Simulation summary

ThNa (space group Cmmm) by GGA-PBEsol (remark: doubtful: the cell and its end members may not have kept one structure) -> ΔE_mix vs. Fm-3m Th and Fm-3m Na 380.7 meV per atom
Th3Na (space group Pm-3m) by PET-MAD-S 1.6 (machine-learned potential) -> ΔE_mix vs. Fm-3m Th and Fm-3m Na 265.9 meV per atom